DFT results

1. PdNiSn (P4₂/mmc): DFT (PBEsol) (remark: without LO-TO splitting) maximum zone-center phonon frequency (no LO-TO splitting) 282 1/cm
2. HfZrS₃Se (Pm): r2SCAN+D3(BJ) (remark: without LO-TO splitting) maximum zone-center phonon frequency (no LO-TO splitting) 320 1/cm
3. MgO2 (Pa-3), +3% uniaxial strain along [001]: MACE-MPA-0 (machine-learned potential) (remark: without LO-TO splitting) maximum zone-center phonon frequency (no LO-TO splitting) 758 1/cm
4. BaMgCd (P-6m2), on the lattice of BaMgAg: DFT (r2SCAN) (remark: without LO-TO splitting) maximum zone-center phonon frequency (no LO-TO splitting) 220 1/cm
5. PdTl₂F₆ (Fm3̄m), under uniaxial strain of -0.75% in the [110] direction: DFT (PBEsol) (remark: without LO-TO splitting) maximum zone-center phonon frequency (no LO-TO splitting) 586 1/cm
6. Tl₂HgSiSe₄ (I4̄2m), biaxially strained by +3% in the (100) plane, cell otherwise fixed: DFT (r2SCAN) (remark: without LO-TO splitting) maximum zone-center phonon frequency (no LO-TO splitting) 391 1/cm
7. NbWS2Te2 (P-6m2): rVV10 (remark: without LO-TO splitting) maximum zone-center phonon frequency (no LO-TO splitting) 353 1/cm
8. MgAg₂GeS₄ (I4̄2m): PET-OMAD-S (machine-learned potential) (remark: without LO-TO splitting) maximum zone-center phonon frequency (no LO-TO splitting) 361 1/cm